## B2 MoW (Pm3̄m, No. 221), neutral v_Mo, 32-atom cell, W-rich
r²SCAN results
energy of formation: 3.61 eV

## tetragonal Ru₃Ta₂La (P4/mmm, No. 123), neutral Ru_Ta, 24-atom cell, from the pure elements
HSE06 results
remark: doubtful: it includes the strain energy of another functional's geometry
energy of formation: 2.72 eV

## tetragonal Ag₃RuSc₄ (P4/mmm, No. 123), neutral v_Ag (next to 5 Ag, 1 Ru and 8 Sc), 32-atom cell, from the pure elements
r²SCAN results
energy of formation: 1.47 eV

## Sr3Ag2Zn2P4 (P-3m1), neutral Ag vacancy, 33-atom cell, from the pure elements
r²SCAN results
energy of formation: 0.41 eV

## rhombohedral Zn₈STe₇ (R3m, No. 160), neutral v_Te (site 4 of 7), 48-atom cell, from the pure elements
LDA results
remark: doubtful: it includes the strain energy of another functional's geometry
energy of formation: 3.91 eV

## monoclinic KBPO₄F (Cc, No. 9), neutral v_P, 48-atom cell, from the pure elements
r²SCAN+D4 results
remark: doubtful: it includes the strain energy of another functional's geometry
energy of formation: 12.33 eV

## monoclinic InSeS (P2₁/c, No. 14), neutral Oᵢ, 24-atom cell, from the pure elements
HSE06 results
remark: doubtful: it includes the strain energy of another functional's geometry
energy of formation: -0.47 eV

## cubic RuMnTiSi (F4̄3m, No. 216), neutral Cᵢ, 32-atom cell, from the pure elements
r²SCAN results
energy of formation: 1.22 eV

## cubic IrTi₃ (Fm3̄m, No. 225), neutral Bᵢ, 32-atom cell, Ir-rich
rev-vdW-DF2 results
remark: doubtful: it includes the strain energy of another functional's geometry
energy of formation: 0.54 eV

## MgZn4 (C2/m), neutral Zn-on-Mg antisite, 30-atom cell, Zn-rich
GGA-PBEsol results
energy of formation: 0.23 eV

## tetragonal Nb₅Ge₂Sb (I4/mcm, No. 140), neutral v_Nb (4-fold site), 32-atom cell, from the pure elements
r²SCAN results
energy of formation: 1.61 eV

## cubic lithium magnesium nitride (F4̄3m, No. 216), neutral v_N, 48-atom cell, from the pure elements
r²SCAN+rVV10 results
remark: doubtful: it includes the strain energy of another functional's geometry
energy of formation: 5.38 eV

## tetragonal Al₃Ru₄Mo (P4/mmm, No. 123), neutral v_Al (site 2 of 3), 32-atom cell, from the pure elements
GGA-PBEsol results
energy of formation: 4.46 eV

## Ag4CuIn (Cm), neutral In vacancy (12-fold site), 36-atom cell, from the pure elements
GGA-PBEsol results
energy of formation: 0.66 eV

## orthorhombic magnesium metasilicate (Imm2, No. 44), neutral Mg_Si (site 1 of 2), 30-atom cell, from the pure elements
MACE-MPA-0 (machine-learned potential) results
energy of formation: 4.22 eV

## AuCu2AlS4 (I-42m), neutral Al vacancy, 32-atom cell, from the pure elements
PET-OMAD-S (machine-learned potential) results
energy of formation: 4.16 eV

## tetragonal ZnMoTa₂ (P4/mmm, No. 123), neutral Zn_Ta, 32-atom cell, from the pure elements
PET-MAD-S 1.6 (machine-learned potential) results
energy of formation: 0.69 eV

## triclinic Pt₅Se₉Te (P1, No. 1), neutral v_Pt (site 2 of 5), 30-atom cell, from the pure elements
LDA results
remark: doubtful: it includes the strain energy of another functional's geometry
energy of formation: 2.86 eV

## tetragonal CoCuAs (P4/nmm, No. 129), neutral v_As, 24-atom cell, from the pure elements
LDA results
remark: doubtful: it includes the strain energy of another functional's geometry
energy of formation: 2.27 eV

## tetragonal AuRhMg₂ (P4/mmm, No. 123), neutral Mg_Rh, 32-atom cell, from the pure elements
PET-OMAD-S (machine-learned potential) results
energy of formation: 1.05 eV

## Cu2SnBr6, neutral Sn-on-Cu antisite in a sheet, 36-atom cell, from the pure elements
r²SCAN+D3(BJ) results
remark: doubtful: it includes the strain energy of another functional's geometry
energy of formation: -0.44 eV

## orthorhombic Al₃InPd₄La₂ (C222, No. 21), neutral In_La, 30-atom cell, from the pure elements
r²SCAN+SOC results
remark: doubtful: it includes the strain energy of another functional's geometry
energy of formation: 2.49 eV

## orthorhombic gallium sesquiselenide (Imm2, No. 44), neutral Seᵢ, 45-atom cell, Se-rich
GGA-PBEsol results
energy of formation: 1.15 eV

## Sc2InAlN4 (P4/mmm), neutral In vacancy, 32-atom cell, from the pure elements
GGA-PBEsol results
energy of formation: 3.91 eV

## In4Ga3Te6Se (P-1), neutral Se interstitial, 28-atom cell, from the pure elements
GGA-PBEsol results
energy of formation: 1.43 eV

## BeY3CrS7 (P63), neutral Cu interstitial, 24-atom cell, from the pure elements
r²SCAN+rVV10 results
remark: not the ground state; doubtful: it includes the strain energy of another functional's geometry
energy of formation: 0.75 eV

## rhombohedral ZrHf₂N₂ (R3m, No. 160), neutral v_Hf (site 2 of 2), 35-atom cell, from the pure elements
optB88-vdW results
remark: doubtful: it includes the strain energy of another functional's geometry
energy of formation: 3.29 eV

## tetragonal RhFeCr₂N (P4/mmm, No. 123), neutral v_Cr, 30-atom cell, from the pure elements
GGA-PBEsol results
remark: doubtful
energy of formation: 1.64 eV

## cupric sulfate, neutral v_Cu in a sheet, 24-atom cell, from the pure elements
GGA-PBEsol results
energy of formation: 1.34 eV

## triclinic Nb₂Ti₂C₃ (P1̄, No. 2), neutral Ti_Nb, 28-atom cell, from the pure elements
LDA results
remark: doubtful: it includes the strain energy of another functional's geometry
energy of formation: -0.32 eV

## triclinic Hf₄SSe₄Te₃ (P1, No. 1), neutral v_Se (site 2 of 4), 24-atom cell, from the pure elements
r²SCAN+D3(BJ) results
energy of formation: 4.28 eV

## Al5PSb4 (I-4), neutral Al vacancy (next to 1 P and 3 Sb), 40-atom cell, from the pure elements
r²SCAN results
remark: doubtful
energy of formation: 3.38 eV